Computed values

compound, symmetry, system, functional, remark, result
dissociation of an isolated Si(SiH3)Cl2 molecule into Si(SiH3)Cl and Cl⁻ upon capture of a free electron, -, -, PBE0-D3(BJ)//ωB97X-D3(BJ), not checked against measurements, 0 K thermochemical threshold energy 0.21 eV
amorphous SiO2 with 4.1 OH per 100 Å² of surface, -, "ethanethiol adsorbed, 1.45 nm² supercell", transition-state theory on ωB97M-V//r2SCAN+rVV10, not checked against measurements; one patch of a glass that a learned potential made; the slab has a lower form, molecular desorption activation energy from the local Arrhenius slope at 250 °C 0.68 eV; log10 of the rate coefficient for molecular desorption in s⁻¹ at 150 °C 8.0; log10 of the rate coefficient for molecular desorption in s⁻¹ at 250 °C 9.6; log10 of the rate coefficient for molecular desorption in s⁻¹ at 350 °C 10.6; log10 of the rate coefficient for molecular desorption in s⁻¹ at 450 °C 11.3
B2 NiAl, Pm-3m, Nb on Ni's site, r2SCAN meta-GGA, not checked against measurements, relaxation volume 12.1 Å³; slope of the defect formation energy versus biaxial strain in the (001) plane (tensile positive) -96 meV/%; formation energy change per unit tensile strain under [100] uniaxial stress -29 meV/%
a-InGaZnO (In:Ga:Zn = 1:3:2), -, "O atom (bonded to 3 Ga and 1 Zn; 2.55 Å from the defect) at an O vacancy (charge +2; the missing O was bonded to 3 Ga; nearest metals Ga at 2.3 Å, Ga at 2.6 Å, Ga at 2.8 Å, Ga at 2.8 Å and Zn at 2.9 Å)", LAK on r2SCAN geometries, such values missed their lab check; a learned potential made the glass, nuclear quadrupole coupling constant C_Q of ¹⁷O 2.12 MHz
gas-phase dissociative electron attachment e⁻ + PHMe2 → PMe2⁻ + H, -, -, CCSD(T)//ωB97X-D3(BJ), not checked against measurements, 0 K thermochemical threshold energy 2.75 eV
amorphous In-Ga oxide (In:Ga = 3:1), -, "O atom (bonded to 1 In and 2 Ga; 3.86 Å from the defect) at an O vacancy (charge +2; the missing O was bonded to 3 In and 1 Ga; nearest metals In at 2.2 Å, Ga at 2.3 Å, In at 2.3 Å, In at 2.8 Å and Ga at 3.1 Å)", r2SCAN meta-GGA, such values missed their lab check; a learned potential made the glass, nuclear quadrupole coupling constant C_Q of ¹⁷O 5.56 MHz; EFG asymmetry parameter η 0.23
"Ge(100)-(2×1), with one OH and one H on each dimer, and every OH on the same side of the row", -, "band of the O-H stretch of OH bonded to Ge (one mode per cell) at the reacting site after the step O-H* + SiMe3(NMe2) → O-SiMe3* + HNMe2, 1.3 nm² cell", DFT (PBEsol), the product may have lower forms, mean length of the bonds involved in the stretch 0.974 Å
gas-phase dissociative electron attachment e⁻ + acnac → CH3C(O)CHC(CH3)N⁻ + CH3, -, parent molecule: the neutral radical of the 4-methylamino-3-penten-2-onato ligand, r2SCAN-D4//ωB97X-D3(BJ), not checked against measurements, 0 K thermochemical threshold energy 0.57 eV
a-InGaZnO (In:Ga:Zn = 5:1:6), -, "O atom (bonded to 1 In and 3 Zn; 2.92 Å from the defect) at an O vacancy holding one H (charge +1; as H on metal; the missing O was bonded to 1 In, 1 Ga and 2 Zn; nearest metals Zn at 1.9 Å, In at 2.0 Å, Ga at 2.9 Å, Zn at 3.5 Å and Zn at 3.6 Å)", HSE06 on r2SCAN geometries, "such values missed their lab check; a learned potential made the glass; includes a lasting rearrangement of the glass; the sign means little, as η is near 1", nuclear quadrupole coupling constant C_Q of ¹⁷O 0.73 MHz
cubic CoSi2, #225, "unsupported (111) film with a thickness of 2.97 nm, made, 29 atomic layers, symmetric Si termination, as-cut d12 = 1.53 Å to the subsurface Si layer, T = 300 K, I ∥ [10-1], atomic-sphere projection", r2SCAN meta-GGA, -, relative surface-state contribution to the ballistic conductance (states with over 75% weight within 5 Å of the surface) 3 %
rhombohedral Al2O3, #167, "α-Al2O3 structure type, biaxial tension, εxx = εyy, σzz = 0, z ⊥ (0001)", r2SCAN meta-GGA, -, frequency of the softest non-translational phonon mode in a small supercell under 10% biaxial strain (negative values denote imaginary modes) 4.78 THz; frequency of the softest non-translational phonon mode in a small supercell under 14% biaxial strain (negative values denote imaginary modes) 3.02 THz
O vacancy in an Mo(110)/amorphous Al2O3/Mo(110) stack with 6.2 more O per nm², -, "distance to the outermost electrode plane 3.7 Å, interface 1, in am-Al2O3, coordination 3 Al, sheet density 8.9×10¹³ cm⁻²", LAK, one site in one model; unstable Bader basins, "number of electrons the electrode gains from the defect, from Bader analysis 0.00"